Calculated properties

| crystal | symmetry | method | result |
|---|---|---|---|
| Bi2O2(SO3) | P1 | DFT-r2SCAN | bismuth 6s occupation number per atom 1.8; occupied Bi 6s band center relative to the valence band maximum -8.88 eV; bismuth 6p occupation number per atom 1.4; occupied Bi 6p band center relative to the valence band maximum -4.03 eV; sulfur 3p occupation number per atom 2.0; occupied S 3p band center relative to the valence band maximum -5.96 eV |
| Rh2GaNa3O6 | C2/m, monoclinic | DFT-r2SCAN | gallium 4s occupation number per atom 0.6; occupied Ga 4s band center relative to the valence band maximum -6.18 eV; gallium 4p occupation number per atom 0.7; occupied Ga 4p band center relative to the valence band maximum -5.21 eV; rhodium 4d occupation number per atom 7.4; occupied Rh 4d band center relative to the valence band maximum -2.05 eV |
| ZrLaAsO | P4/nmm, tetragonal | DFT-r2SCAN | arsenic 4s occupation number per atom 1.6; centroid of the occupied As 4s PDOS (EF = 0) -11.02 eV; arsenic 4p occupation number per atom 3.8; centroid of the occupied As 4p PDOS (EF = 0) -2.96 eV; oxygen 2p occupation number per atom 4.7; centroid of the occupied O 2p PDOS (EF = 0) -4.16 eV |
| GaKCs2Sb2 | Ibam, orthorhombic | r²SCAN+rVV10 | gallium 4p occupation number per atom 2.0; antimony 5s occupation number per atom 1.6; occupied Sb 5s band center relative to the valence band maximum -8.14 eV; antimony 5p occupation number per atom 4.2; occupied Sb 5p band center relative to the valence band maximum -1.17 eV |
| PtLa4Te2S | P2/m, monoclinic | r²SCAN+rVV10 | lanthanum 5d occupation number per atom 2.1; centroid of the occupied La 5d PDOS (EF = 0) -2.76 eV; lanthanum 4f occupation number per atom 0.2; centroid of the occupied La 4f PDOS (EF = 0) -2.59 eV; platinum 5d occupation number per atom 8.8; centroid of the occupied Pt 5d PDOS (EF = 0) -3.65 eV |
| KBiC2O6 | C2/c, monoclinic | DFT-r2SCAN | potassium 3p occupation number per atom 6.0; occupied K 3p band center relative to the valence band maximum -11.26 eV; bismuth 6s occupation number per atom 1.9; occupied Bi 6s band center relative to the valence band maximum -8.06 eV; bismuth 6p occupation number per atom 1.2; occupied Bi 6p band center relative to the valence band maximum -4.55 eV |
| C8H4Cu3IN8 | C2/m | r²SCAN+rVV10 | hydrogen 1s occupation number per atom 0.7; occupied H 1s band center relative to the valence band maximum -6.90 eV; iodine 5p occupation number per atom 5.5; occupied I 5p band center relative to the valence band maximum -3.05 eV |
| AuLa2Ca | P4mm, tetragonal | DFT-r2SCAN | lanthanum 5d occupation number per atom 2.4; centroid of the occupied La 5d PDOS (EF = 0) -0.98 eV; lanthanum 4f occupation number per atom 0.1; centroid of the occupied La 4f PDOS (EF = 0) -0.96 eV; gold 5d occupation number per atom 9.7; centroid of the occupied Au 5d PDOS (EF = 0) -4.79 eV |
| VRb2Cl4F | P4/mmm, tetragonal | r²SCAN+U+rVV10 | rubidium 4p occupation number per atom 6.0; occupied Rb 4p band center relative to the valence band maximum -9.12 eV; vanadium 3d occupation number per atom 3.1; occupied V 3d band center relative to the valence band maximum -1.69 eV; chlorine 3p occupation number per atom 5.6; occupied Cl 3p band center relative to the valence band maximum -1.97 eV |
| Sn2CoY3 | Pnma, orthorhombic | DFT-r2SCAN | yttrium 4d occupation number per atom 2.0; centroid of the occupied Y 4d PDOS (EF = 0) -1.90 eV; cobalt 3d occupation number per atom 7.8; centroid of the occupied Co 3d PDOS (EF = 0) -2.01 eV; tin 5s occupation number per atom 1.3; centroid of the occupied Sn 5s PDOS (EF = 0) -7.68 eV |
| AuV6Ge | Pm-3, cubic | DFT-r2SCAN | vanadium 3d occupation number per atom 4.0; centroid of the occupied V 3d PDOS (EF = 0) -1.52 eV; gold 5d occupation number per atom 9.4; centroid of the occupied Au 5d PDOS (EF = 0) -5.96 eV; germanium 4s occupation number per atom 1.4; centroid of the occupied Ge 4s PDOS (EF = 0) -9.62 eV |
| BiTm2Na3S6 | C2/m, monoclinic | DFT-r2SCAN | thulium 5d occupation number per atom 1.8; bismuth 6s occupation number per atom 2.0; occupied Bi 6s band center relative to the valence band maximum -9.34 eV; bismuth 6p occupation number per atom 2.1; sulfur 3p occupation number per atom 4.9; occupied S 3p band center relative to the valence band maximum -1.77 eV |
| SnLa8As5 | I-4, tetragonal | r²SCAN+rVV10 | lanthanum 5d occupation number per atom 2.1; lanthanum 4f occupation number per atom 0.2; centroid of the occupied La 4f PDOS (EF = 0) -1.78 eV; tin 5s occupation number per atom 1.3; centroid of the occupied Sn 5s PDOS (EF = 0) -7.09 eV; tin 5p occupation number per atom 2.9 |
| AlAu4Mn | C2/m, monoclinic | DFT-r2SCAN | manganese 3d occupation number per atom 5.5; centroid of the occupied Mn 3d PDOS (EF = 0) -3.44 eV; gold 5d occupation number per atom 9.7; centroid of the occupied Au 5d PDOS (EF = 0) -5.08 eV; aluminum 3p occupation number per atom 2.5; centroid of the occupied Al 3p PDOS (EF = 0) -4.71 eV |
| YSrRbCl6 | P-31c, trigonal | r²SCAN+rVV10 | rubidium 4p occupation number per atom 6.0; occupied Rb 4p band center relative to the valence band maximum -7.95 eV; yttrium 4d occupation number per atom 1.6; chlorine 3p occupation number per atom 5.6; occupied Cl 3p band center relative to the valence band maximum -0.84 eV |
| In3Au2Ti3 | P-62m, hexagonal | DFT-r2SCAN | indium 5p occupation number per atom 2.4; centroid of the occupied In 5p PDOS (EF = 0) -3.35 eV |